RPBE run on Bi substituting for Cu at the Σ5 (310)[001] symmetric tilt grain boundary in fcc Cu, one Bi atom per 0.20 nm² of boundary, pulled along its normal at 0 K with the lateral lattice held, 40-site bicrystal 3.6 Å across at its narrowest with boundaries 12 Å apart, strain counted from the clean bicrystal's length, tension positive (remark: not fully relaxed) finished: normal stress at 24% elongation = 6.2 GPa, normal stress at 27% elongation = 6.3 GPa